Simulation summary

When a F-on-O substitution next to a Ca-on-Al substitution (FO–CaAl) in corundum (Al2O3) (charge -1, spin 1/2, about C1 symmetry, nucleus: Al with 5 O at 1.81 to 2.04 Å, 2.72 Å from the atom with the most spin) is calculated with hybrid DFT (HSE06) (remark: this charge is never the stable one; the isotropic part lacks core polarization), the smallest-magnitude principal value of the ²⁷Al hyperfine tensor is 127 MHz, the principal ²⁷Al hyperfine coupling of second-largest magnitude is 127 MHz and the largest-magnitude principal value of the ²⁷Al hyperfine tensor is 152 MHz.
When a substitutional S atom next to a substitutional Bi atom (SGe–BiGe) in Ge (at the measured lattice, charge 0, spin 1/2, about Cs symmetry, nucleus: Ge with 4 Ge at 2.45 Å, 4.0 Å from the atom with the most spin, mean of 2 alike) is calculated with r2SCAN on HSE06 geometries (remark: this charge is never the stable one; sensitive to the k-mesh), the spin density integrated over the atom's Voronoi cell is 0.039 electrons.
When Mo(PF3)6* on I-precovered Mo(110), 3.4 I nm⁻² (1.75 nm² of surface per periodic cell) is calculated with r2SCAN+rVV10//rev-vdW-DF2 (remark: the same calculation in rev-vdW-DF2 missed its lab check on clean surfaces; a ligand is bound by another atom than usual), the Ead (negative = bound) is -1.03 eV.
We ran r2SCAN molecular dynamics on the sulfur recoil atom in WS2 (2H stacking, PKA with 3 bonded W, 150-atom cell, 0 K, lattice from r2SCAN+rVV10, launched along [-0.11 -0.89 1 -0.55] (104° from a bonded neighbour), path 1.1 Å from the S atom 4.7 Å in front, one trajectory with 15.7 eV recoil energy) and found that its elapsed time t at peak PE is 108.1 fs, its displacement of the primary knock-on atom from its lattice site at maximum potential energy is 4.23 Å, its shortest S-S interatomic distance in the supercell during the trajectory is 1.74 Å, its S–W distance of closest approach in the simulation cell is 1.98 Å and its shortest W-W interatomic distance in the supercell during the trajectory is 2.93 Å.